When a free-standing 0.68 nm thick (111) film of Pt (Fm-3m) (3 atomic layers, with 7.5 F atoms/nm² adsorbed in an ordered layer on the top face) is calculated with r²SCAN on rescaled PBEsol geometries (remark: not checked against measurements), the [E(slab + n F) − E(slab) − (n/2) E(F2)]/n without ZPE is -2.17 eV.
We ran r²SCAN on a freestanding (112) thin film (t = 0.66 nm) of niobium phosphide (I41md) (6 atomic layers thick, inequivalent surfaces, Nb-terminated top covered by an ordered fluorine overlayer at 3.4 atoms nm⁻²) (remark: not checked against measurements; magnetic here, unlike the bulk, perhaps spuriously) and found that its [E(slab + n F) − E(slab) − (n/2) E(F2)]/n without ZPE is -4.89 eV.